crystal	space group	method	result
orthorhombic MoCoB	Pnma, #62	r2SCAN	formation energy from the elements -0.38 eV atom⁻¹
monoclinic BeB2O4	P2_1/m, #11	HSE06	calculated direct gap E_g^dir 9.50 eV